When HfThCl8 (I-4m2) is calculated with r2SCAN+SOC (remark: doubtful: the cell and its end members may not have kept one structure), the mixing energy relative to ThCl4 and HfCl4 in the I41/amd structure is 19.49 meV/atom.